Calculated properties

ScAlO₃ (No. 12) (+1.5% biaxial strain in the (001) plane) was studied in GGA-PBEsol, where its distance from scandium to the furthest atom in its first coordination sphere equals 2.195 angstrom and its (001) out-of-plane strain equals -0.858 %.
Within r²SCAN, GaSc₅N₆ (No. 38) is found to have a distance from scandium to the furthest atom in its first coordination sphere of 2.249 angstrom.
ordered Sc₀.₅In₀.₅N (No. 12) (+0.5% biaxial strain in the (001) plane) was studied in GGA-PBEsol, where its distance from scandium to the furthest atom in its first coordination sphere equals 2.288 angstrom and its (001) out-of-plane strain equals -0.388 %.
Sc₂Se₃ (No. 62) (-2% biaxial strain in the (100) plane) was studied in r²SCAN, where its distance from scandium to the furthest atom in its first coordination sphere equals 2.880 angstrom and its (100) out-of-plane strain equals 1.568 %.
AlSc₂N₃ (No. 71) (+0.5% uniaxial strain along [001]) was studied in GGA-PBE, where its distance from scandium to the furthest atom in its first coordination sphere equals 2.265 angstrom and its average transverse strain equals -0.100 %.
Within GGA-PBEsol, ScGa₃O₆ (No. 8) (+0.8% biaxial strain in the (001) plane) is found to have a distance from scandium to the furthest atom in its first coordination sphere of 2.352 angstrom and a (001) out-of-plane strain of -0.670 %.
Within GGA-PBEsol, Sc₂Ga₂Al₃N₇ (No. 8) (-2.4% biaxial strain in the (001) plane) is found to have a distance from scandium to the furthest atom in its first coordination sphere of 2.219 angstrom and a (001) out-of-plane strain of 1.615 %.
Sc2InGa3N6 (Pm) (+0.75% biaxial strain in the (010) plane) was studied in GGA-PBEsol, where its distance from scandium to the furthest atom in its first coordination sphere equals 2.295 angstrom and its (010) out-of-plane strain equals -0.417 %.